Simulation summary

Calculations on non-crystalline InGaZnO4 formed by cooling at 3 kelvin per picosecond (without defects) with DFT-r2SCAN (remark: such values missed their lab check, which had only other elements; a learned potential made the glass) yield an average absolute indium-115 quadrupole coupling constant C_Q (mean of 7 quenched samples) of 208 MHz, a mean absolute ¹¹⁵In quadrupolar coupling constant C_Q (minimum of 7 quenched samples) of 181 MHz, a largest site-averaged ¹¹⁵In C_Q magnitude among 7 quenched models of 227 MHz and a scatter (1σ) of the mean size of the quadrupole coupling C_Q of ¹¹⁵In (over 7 quenched samples) of 14 MHz.
With r²SCAN with semicore states, we obtain for the 18 In atoms in amorphous In-Ga-Zn-O (In:Ga:Zn = 1:2:1) (pristine, quenched model 2) (remark: such values missed their lab check, which had only other elements; a learned potential made the glass) a mean abs(C_Q) of In-115 over all sites of 236 MHz, a ¹¹⁵In QCC C_Q (mean magnitude over the 10 atoms with an oxygen coordination number of 5) of 247 MHz and a ¹¹⁵In QCC C_Q (mean magnitude over the 6 atoms with an oxygen coordination number of 6) of 202 MHz.